Ba2HfTiS6 in P4mm
functional: vdW-DF-cx
calculated bandgap energy: 0.0 eV

CuNiZr₄(101) slab in #124, thickness t = 4.0 Å
functional: HISS+SOC
calculated bandgap energy: 0.0 eV

Pt₃Ni₃Co₄ in #65
functional: HSE
calculated bandgap energy: 0.0 eV

Al₂PdFe in #123
functional: BEEF-vdW
calculated bandgap energy: 0.0 eV